DFT results

| Compound | Symmetry | Functional | Heat of formation [eV per atom] |
|---|---|---|---|
| Pd8Sb | I4/mmm | r2SCAN meta-GGA | -0.21 |
| Sc8GeP3Se4 | R-3m | r2SCAN meta-GGA | -1.75 |